Simulation summary

When trigonal NaFeO6Br (No. 149) is calculated with GGA-PBEsol, the elastic stiffness constant C44 is 16.65 GPa, the maximum atom-resolved spin moment is 1.690 μ_B, the Poisson's ratio from the Hill-averaged bulk and shear moduli is 0.418, the isotropic aggregate V_P is 4.466 km s⁻¹, the polycrystalline transverse sound velocity is 1.673 km s⁻¹ and the elastic Debye temperature θ_D is 248.3 K. We ran PET-MAD-S 1.6 (machine-learned potential) on rhombohedral ordered Cd0.6Mg0.4S0.8Te0.2 (No. 160) and found that its elastic stiffness constant C44 is 14.86 GPa, its Poisson's ratio from the Hill-averaged bulk and shear moduli is 0.357, its isotropic aggregate V_P is 4.318 km s⁻¹, its polycrystalline transverse sound velocity is 2.034 km s⁻¹ and its elastic Debye temperature θ_D is 229.6 K. When rhombohedral TaW6 (No. 166) is calculated with EAM (force field), the elastic stiffness constant C44 is 138.8 GPa, the Poisson's ratio from the Hill-averaged bulk and shear moduli is 0.289, the isotropic aggregate V_P is 5.046 km s⁻¹, the polycrystalline transverse sound velocity is 2.747 km s⁻¹ and the elastic Debye temperature θ_D is 361.3 K. We ran SevenNet-0+D3(BJ) (machine-learned potential) on tetragonal Ba3AlO4F (No. 140) and found that its elastic stiffness constant C44 is 33.94 GPa, its Poisson's ratio from the Hill-averaged bulk and shear moduli is 0.319, its isotropic aggregate V_P is 4.736 km s⁻¹, its polycrystalline transverse sound velocity is 2.444 km s⁻¹ and its elastic Debye temperature θ_D is 317.0 K. When trigonal Na2CdTe2 (No. 156) is calculated with PET-OMAD-S (machine-learned potential), the elastic stiffness constant C44 is 10.07 GPa, the Poisson's ratio from the Hill-averaged bulk and shear moduli is 0.299, the isotropic aggregate V_P is 2.849 km s⁻¹, the polycrystalline transverse sound velocity is 1.526 km s⁻¹ and the elastic Debye temperature θ_D is 163.3 K. We ran PET-MAD-S 1.6 (machine-learned potential) on YRhH6 (R-3m) and found that its elastic stiffness constant C44 is 24.10 GPa, its Poisson's ratio from the Hill-averaged bulk and shear moduli is 0.283, its isotropic aggregate V_P is 4.882 km s⁻¹, its polycrystalline transverse sound velocity is 2.683 km s⁻¹ and its elastic Debye temperature θ_D is 438.5 K. When cubic ZrFe4Pd (No. 216) is calculated with GGA-PBEsol, the elastic stiffness constant C44 is 110.3 GPa, the maximum atom-resolved spin moment is 1.965 μ_B, the Poisson's ratio from the Hill-averaged bulk and shear moduli is 0.273, the isotropic aggregate V_P is 5.845 km s⁻¹, the polycrystalline transverse sound velocity is 3.267 km s⁻¹ and the elastic Debye temperature θ_D is 460.8 K. When tetragonal La2RuSe (No. 123) is calculated with MACE-MPA-0 (machine-learned potential), the elastic stiffness constant C44 is 19.90 GPa and the Poisson's ratio from the Hill-averaged bulk and shear moduli is 0.340. When rhombohedral InGa4NAs4 (No. 160) is calculated with GGA-PBEsol, the elastic stiffness constant C44 is 35.39 GPa, the Poisson's ratio from the Hill-averaged bulk and shear moduli is 0.270, the theoretical Vickers hardness (H_v, empirical model) is 6.242 GPa, the isotropic aggregate V_P is 4.856 km s⁻¹, the polycrystalline transverse sound velocity is 2.725 km s⁻¹ and the elastic Debye temperature θ_D is 326.7 K. When trigonal HfTi2Zn3 (No. 164) is calculated with PET-OMat-S (machine-learned potential), the elastic stiffness constant C44 is 42.45 GPa, the Poisson's ratio from the Hill-averaged bulk and shear moduli is 0.311, the isotropic aggregate V_P is 4.749 km s⁻¹, the polycrystalline transverse sound velocity is 2.488 km s⁻¹ and the elastic Debye temperature θ_D is 325.9 K. When rhombohedral InAl3BP5 (No. 160) is calculated with PET-OMat-S (machine-learned potential), the elastic stiffness constant C44 is 39.14 GPa, the Poisson's ratio from the Hill-averaged bulk and shear moduli is 0.278, the theoretical Vickers hardness (H_v, empirical model) is 6.421 GPa, the isotropic aggregate V_P is 6.803 km s⁻¹, the polycrystalline transverse sound velocity is 3.770 km s⁻¹ and the elastic Debye temperature θ_D is 460.2 K. We ran PET-OMAD-S (machine-learned potential) on hexagonal ordered Rb0.5K0.5ScS2 (No. 187) and found that its elastic stiffness constant C44 is 30.79 GPa, its Poisson's ratio from the Hill-averaged bulk and shear moduli is 0.244, its isotropic aggregate V_P is 5.484 km s⁻¹, its polycrystalline transverse sound velocity is 3.192 km s⁻¹ and its elastic Debye temperature θ_D is 371.6 K. We ran r²SCAN on cubic CaCd2La (No. 225) and found that its elastic stiffness constant C44 is 32.46 GPa, its Poisson's ratio from the Hill-averaged bulk and shear moduli is 0.267, its isotropic aggregate V_P is 3.611 km s⁻¹, its polycrystalline transverse sound velocity is 2.038 km s⁻¹ and its elastic Debye temperature θ_D is 219.4 K. We ran SevenNet-0 (machine-learned potential) on trigonal RbCdLaF6 (No. 149) and found that its elastic stiffness constant C44 is 9.54 GPa, its Poisson's ratio from the Hill-averaged bulk and shear moduli is 0.301, its isotropic aggregate V_P is 2.993 km s⁻¹, its polycrystalline transverse sound velocity is 1.595 km s⁻¹ and its elastic Debye temperature θ_D is 187.7 K. When RbYSTe (R3m) is calculated with PET-MAD-S 1.6 (machine-learned potential), the elastic stiffness constant C44 is 24.31 GPa, the Poisson's ratio from the Hill-averaged bulk and shear moduli is 0.240, the isotropic aggregate V_P is 4.094 km s⁻¹, the polycrystalline transverse sound velocity is 2.396 km s⁻¹ and the elastic Debye temperature θ_D is 249.0 K. When Ti3NiRh2 (P4/mmm) is calculated with PET-OMat-S (machine-learned potential), the elastic stiffness constant C44 is 52.41 GPa, the Poisson's ratio from the Hill-averaged bulk and shear moduli is 0.383, the isotropic aggregate V_P is 5.471 km s⁻¹, the polycrystalline transverse sound velocity is 2.381 km s⁻¹ and the elastic Debye temperature θ_D is 328.4 K. We ran MACE-MPA-0+D3(BJ) (machine-learned potential) on trigonal Mg2Ga2S3Te2 (No. 164) and found that its elastic stiffness constant C44 is 9.02 GPa and its Poisson's ratio from the Hill-averaged bulk and shear moduli is 0.305. When tetragonal ScNi2Ge2 (No. 139) is calculated with SevenNet-0 (machine-learned potential), the elastic stiffness constant C44 is 24.08 GPa, the Poisson's ratio from the Hill-averaged bulk and shear moduli is 0.419, the isotropic aggregate V_P is 4.826 km s⁻¹, the polycrystalline transverse sound velocity is 1.802 km s⁻¹ and the elastic Debye temperature θ_D is 246.3 K. We ran PET-OMAD-S (machine-learned potential) on TiAu4Zn3 (P4/mmm) and found that its elastic stiffness constant C44 is 51.08 GPa, its Poisson's ratio from the Hill-averaged bulk and shear moduli is 0.403, its isotropic aggregate V_P is 3.537 km s⁻¹, its polycrystalline transverse sound velocity is 1.427 km s⁻¹ and its elastic Debye temperature θ_D is 192.3 K. We ran PET-MAD-S 1.6 (machine-learned potential) on rhombohedral Li5HF4 (No. 166) and found that its elastic stiffness constant C44 is 45.92 GPa, its Poisson's ratio from the Hill-averaged bulk and shear moduli is 0.182, its isotropic aggregate V_P is 7.517 km s⁻¹, its polycrystalline transverse sound velocity is 4.689 km s⁻¹ and its elastic Debye temperature θ_D is 769.3 K. We ran PET-OMat-S (machine-learned potential) on tetragonal Be2CuInTe4 (No. 121) and found that its elastic stiffness constant C44 is 37.39 GPa, its Poisson's ratio from the Hill-averaged bulk and shear moduli is 0.262, its isotropic aggregate V_P is 3.971 km s⁻¹, its polycrystalline transverse sound velocity is 2.255 km s⁻¹ and its elastic Debye temperature θ_D is 249.6 K. We ran SevenNet-l3i5 (machine-learned potential) on TiCu2Si (P4/mmm) and found that its elastic stiffness constant C44 is 50.97 GPa, its Poisson's ratio from the Hill-averaged bulk and shear moduli is 0.341, its isotropic aggregate V_P is 5.354 km s⁻¹, its polycrystalline transverse sound velocity is 2.631 km s⁻¹ and its elastic Debye temperature θ_D is 370.6 K. When half-Heusler NbIrGe is calculated with r²SCAN, the elastic stiffness constant C44 is 102.8 GPa, the Poisson's ratio from the Hill-averaged bulk and shear moduli is 0.320, the isotropic aggregate V_P is 5.377 km s⁻¹, the polycrystalline transverse sound velocity is 2.765 km s⁻¹ and the elastic Debye temperature θ_D is 352.5 K. When trigonal La3C2 (No. 164) is calculated with MACE-MPA-0 (machine-learned potential), the elastic stiffness constant C44 is 5.28 GPa and the Poisson's ratio from the Hill-averaged bulk and shear moduli is 0.352.